Computed values

With PET-OMat-S (machine-learned potential), we obtain for CuBS₂ (space group R3m) a lowest optical phonon at the zone centre (negative if imaginary) of 115.3 cm⁻¹.
With PBE0, we obtain for 2H-PbI₂ (-2.25% biaxial strain parallel to (0001)) a calculated band gap of 3.53 eV. Experiment gives unstrained PbI2 (2H, P-3m1) a band gap of 2.55 eV (series limit of Wannier exciton lines, optical absorption).
Calculations on Ge₂Sc₂Te₅ (space group P3̄m1) with rVV10 yield an energy of formation of -0.67 eV per atom.
Calculations on ordered In₀.₅Ga₀.₅Te (space group I222) (+1% biaxial strain parallel to (010)) with PBE yield an energy relative to the unstrained cell of 0.658 meV/atom and a mean in-plane stress, positive in tension of 0.411 GPa.